elementary step Rh(CH3)(CO)2* + H* → Rh(CO)2* + CH4* on Rh(100) by harmonic transition-state theory on r²SCAN+rVV10//rev-vdW-DF2 (remark: the same calculation in rev-vdW-DF2 missed its lab check on barriers; the saddle is only one stage's, and another may be higher; DFT didn't follow the whole path) → log10 of the forward rate constant in s⁻¹ (200 °C, per site at unit coverages) 5.8, log10 of the forward rate constant in s⁻¹ (300 °C, per site at unit coverages) 7.0, log10 of the forward rate constant in s⁻¹ (400 °C, per site at unit coverages) 7.9, log10 of the backward rate constant in s⁻¹ (300 °C, per site at unit coverages) 5.9